Computed values

compound, space group, system, theory, electron work function [eV]
(100)-oriented MoHfO4 surface, Cmmm, 13.4 Å thick film, r²SCAN+rVV10, 5.23
(100)-oriented RhZr4Ge surface, I422, 13.1 Å thick film, r2SCAN, 3.16
(010)-oriented Al5Ru6W surface, Cmmm, 6.3 Å thick film, r²SCAN+SOC, 4.69
SrCuGe, I41md, "(110) surface, 6.1 Å film", vdW-DF3-opt1, 3.57